Calculated properties

gaseous VF was studied in ωB97M-V//PBE0-D3(BJ), where its energy of the broken-symmetry triplet relative to the quintet equals 46.1 kJ/mol.

Within RPBE//rev-vdW-DF2, Ta(NH2)Br* + H* → Ta(NH2)* + HBr* on the N-terminated ε-TaN(10-11) surface (remark: this method puts whole depositions too far uphill) is found to have a reaction energy for separately adsorbed reactants and products of 3.03 eV.

Co(CO)4 on the mixed aluminum/cobalt-terminated CoAl (110) surface was studied in RPBE//rev-vdW-DF2 (remark: the same calculation in rev-vdW-DF2 missed its lab check on binding energies; some starts fell apart, so it may be short-lived), where its Gibbs free energy change on adsorption (harmonic) at 200 °C and 10 Pa equals -0.95 eV, its Gibbs free energy change on adsorption (harmonic) at 300 °C and 10 Pa equals -0.65 eV and its Gibbs free energy change on adsorption (harmonic) at 400 °C and 10 Pa equals -0.36 eV.

A Zn atom (bonded to 4 O at 1.93 to 2.06 Å; 5.5 Å into the amorphous InGaZnO4 from the interface) in a stack of amorphous SiO2 on amorphous InGaZnO4 was studied in HSE06 (remark: one small model of the interface), where its net charge on Zn from ground-state IAO population analysis equals 1.50 e.

The reaction O-H* + HfCp2Cl2 → O-Hf(C5H5)2Cl* + HCl (HfCp2Cl2 = dichlorobis(cyclopentadienyl)hafnium) on a-SiO2 (4.1 OH/nm²) (1.45 nm² supercell, gas pressure 10 Pa) was studied in transition-state theory on ωB97M-V//r2SCAN+rVV10 (remark: r2SCAN+rVV10 missed its lab check on sticking probabilities; a lower path may exist; one patch of a glass that a learned potential made; the slab has a lower form), where its log kb (base 10, backward reaction, s⁻¹) at 250 °C equals 10.4 and its log10 γ (γ = reaction probability per collision) at 250 °C equals -3.1.

Pca2₁ ZrO2 with La on 6.25% and Nb on 6.25% of the cation sites ((001) film with εxx = εyy = -2% in the film plane, one quasirandom Zr28La2Nb2O64 supercell, monodomain, index 1 for the long axis, index 3 for the polarization direction relative to fluorite) was studied in r2SCAN+rVV10, where its clamped-ion piezoelectric coefficient e33 equals 0.69 C/m2, its internal-strain term of e33 equals -2.02 C/m2 and its clamped-ion elastic constant C33 equals 432 GPa.

Within r2SCAN-D4/SMD//B3LYP-D4, AcOOH oxidation in aqueous medium of the Ge–Si bond in a cluster mimicking SiGe beneath a native oxide film (Ge(OSiH3)(SiH3)2-SiH3) (explicit solvation by 3 further H2O, 1 mol/L etchant, a pathway other than the lowest identified, oxidation proceeding in one step) (remark: this method missed its lab check; ωB97M-V's barriers for Ge and SiGe are far above those from measured etch rates) is found to have an overall free-energy barrier ΔG‡ (25 °C, largest climb from the reactants or any earlier minimum) of 53.5 kJ mol⁻¹.

Within optB88-vdW//rev-vdW-DF2, the surface reaction NiCl2* + SiCl3* ⟶ NiCl* + SiCl4* on the Ni/Si-terminated NiSi(111) slab (remark: this method puts whole depositions too far uphill) is found to have a reaction energy for separately adsorbed reactants and products of 0.76 eV.

Within ωB97M-V/SMD//B3LYP-D4, the aqueous cleavage of the Si-N bond of SiH2(NH2)-NHSiH3 (a cluster model of hydrogen-rich nitride or polysilazane) by HF with H3O⁺ (3 further explicit waters, etchant at 1 mol/L, its parts already together, associative path) (remark: this method missed its lab check; no saddle was found, so a constrained structure stands in for it) is found to have an electronic energy of the first transition state (Si-O bond formation) relative to the separated reactants of -67.6 kJ mol⁻¹ and an electronic energy of the fifth transition state (Si–N bond breaking) relative to the isolated reactants of -141.8 kJ mol⁻¹.

Within r2SCAN-D4/SMD//B3LYP-D4, the aqueous cleavage of the Si-Si bond of SiH2(SiH3)-SiH3 (a cluster model of silicon) by OH⁻ (3 further explicit waters, etchant at 1 mol/L, associative path) (remark: this method missed its lab check) is found to have an overall free-energy barrier ΔG‡ (25 °C, largest climb from the reactants or any earlier minimum) of 56.4 kJ mol⁻¹ and a log10 of the Eyring rate constant per bond (s⁻¹) at 25 °C and 1 M etchant of 2.9.

Within B3LYP-D4/C-PCM with 12 explicit outer waters, aqueous [Mo(H2O)6]³⁺ (octahedral, quartet) is found to have an average molybdenum–water bond length of 2.144 angstrom, a mean H-bond count with outer waters (solute as donor) of 12 and a mean number of hydrogen bonds donated to the solute by outer-shell water molecules of 3.

The reaction O-H* + MoF6 → O-MoF5* + HF on Cu2O(100) with bridging OH at an areal density of 5.6/nm², standing in for copper's native oxide (1.43 nm² supercell, gas pressure 10 Pa) was studied in transition-state theory on r2SCAN+rVV10 (remark: this method missed its lab check on sticking probabilities; a spin crossing wasn't calculated; a structure isn't fully relaxed; an electron probably moves on adsorption; the adsorbed molecule is an ion), where its lg(r_net / s⁻¹) per site, competing pathways excluded, T = 150 °C equals 3.0, its lg(r_net / s⁻¹) per site, competing pathways excluded, T = 250 °C equals 4.1, its lg(r_net / s⁻¹) per site, competing pathways excluded, T = 350 °C equals 4.2 and its lg(r_net / s⁻¹) per site, competing pathways excluded, T = 450 °C equals 4.1.

the reaction SiH3I* → SiH2I* + H* on Cu(111) was studied in rev-vdW-DF2 (remark: not checked against measurements), where its reaction energy for separately adsorbed reactants and products equals -0.67 eV.

CH2CHC(O)CHCCHC* + O* → CHCHC(O)CHCCHC* + OH* on Ni(111) was studied in r2SCAN+rVV10//rev-vdW-DF2 (remark: the same calculation in rev-vdW-DF2 missed its lab check), where its barrier height from the separately adsorbed reactants equals 1.37 eV.

The intrinsic stacking fault (ISF) on (111) in C in Fd-3m (ε∥ = +2% (biaxial, in-plane, tension positive)) was studied in PBEsol on r2SCAN geometries (remark: not checked against measurements), where its fault energy per unit area equals 362 mJ/m².

The reaction O-[C3H9Si]* + Mo(NMe2)4 → O-Mo(NMe2)3* + [C3H9Si]NMe2 (Mo(NMe2)4 = tetrakis(dimethylamido)molybdenum) at a full inhibitor layer of (dimethylamino)trimethylsilane (bound by SiMe3(NMe2) + H* → SiC3H9* + C2H7N; 2.7 per nm²), less one molecule per cell, on a-Al2O3 (7.2 OH/nm²) (cell footprint 1.11 nm²) was studied in rev-vdW-DF2//r2SCAN+rVV10 (remark: not checked against measurements; one patch of a glass that a learned potential made; the separated products may be too high; the slab has a lower form), where its overall reaction energy, separated reactants to separated products equals 0.24 eV.